With r²SCAN, we obtain for RhCdIn (Imma) a density of 8.747 g/cm³, a mean distance to the nearest neighbour of 2.734 Å, a lattice constant a of 6.002 Å, a lattice constant b of 6.470 Å, a lattice constant c of 6.457 Å and a mean distance from In to its 4 nearest neighbours of 2.734 Å.
Calculations on RuPt$_{4}$ (I4/m) with r²SCAN yield a density of 19.64 g/cm³, a mean distance to the nearest neighbour of 2.738 Å, a lattice constant a of 6.181 Å, a lattice constant c of 3.901 Å and a mean distance from the Ru site to its 12 nearest neighbours of 2.755 Å.
With r²SCAN, we obtain for ordered BeCd$_{0.5}$Zn$_{0.5}$O$_{2}$ (P3m1) a density of 5.356 g/cm³, a mean distance to the nearest neighbour of 1.755 Å, a lattice constant a of 2.992 Å, a lattice constant c of 10.39 Å and a mean distance from the O site to its 4 nearest neighbours of 1.891 Å.
With r²SCAN, we obtain for CsAlSbH (R3m) a density of 3.964 g/cm³, a mean distance to the nearest neighbour of 2.245 Å, a lattice constant a of 4.440 Å, a lattice constant c of 20.80 Å and a mean distance from the Cs site to its 3 nearest neighbours of 2.962 Å.
With rVV10, we obtain for V3Se2 (I4/mmm) a density of 6.049 g/cm³, a mean distance to the nearest neighbour of 2.590 Å, a lattice constant a of 3.197 Å, a lattice constant c of 16.69 Å and a mean distance from the Se site to its 5 nearest neighbours of 2.590 Å.
As measured, H2 (solid, P63/mmc) at ambient pressure has a density of 0.088 g/cm³. With HSE06+D3, we obtain for H (Pa$\bar{3}$) (external pressure of 3 GPa) (remark: doubtful: the pseudopotential, basis or grid may have caused an error) a density of 0.246 g/cm³.
Calculations on RuCu$_{2}$ (P$\bar{3}$m1) with r²SCAN yield a density of 10.21 g/cm³, a mean distance to the nearest neighbour of 2.549 Å, a lattice constant a of 2.596 Å, a lattice constant c of 6.359 Å and a mean distance from the Ru site to its 12 nearest neighbours of 2.613 Å.
Calculations on ScPtZn$_{2}$ (Fm$\bar{3}$m) with r²SCAN yield a density of 10.10 g/cm³, a mean distance to the nearest neighbour of 2.706 Å, a lattice constant a of 6.248 Å and a mean distance from the Pt site to its 12 nearest neighbours of 2.845 Å.